| crystal | space group | functional | energy cost of H2 loss [eV per molecule] | weight fraction released as H2 in the first step [%] |
|---|---|---|---|---|
| AlLiH4 | P21/c | DFT (r2SCAN) | 0.23 | 5.31 |
| FeCs2H8 | I-42m | DFT (r2SCAN) | 0.20 | 0.61 |
| Y3ZrH8 | Pm-3m | DFT (r2SCAN) | 1.84 | 0.28 |